Computed values

With DFT-PBEsol, we obtain for GaTaO4 in C2/m (remark: without LO-TO splitting) a highest Γ-point phonon frequency of 928 cm⁻¹.